[DFT (r2SCAN)] Fe4MoV5 in P4/mmm, No. 123: elastic modulus c11 = 276 GPa, elastic modulus c12 = 72.0 GPa, elastic modulus c13 = 64.7 GPa, elastic modulus c33 = 269 GPa, elastic modulus c44 = 74.8 GPa, elastic modulus c66 = 83.0 GPa
[DFT (r2SCAN)] FeIr2 in C2/m, No. 12: elastic modulus c11 = 478 GPa, elastic modulus c12 = 179 GPa, elastic modulus c13 = 184 GPa, elastic modulus c22 = 503 GPa, elastic modulus c23 = 179 GPa, elastic modulus c33 = 448 GPa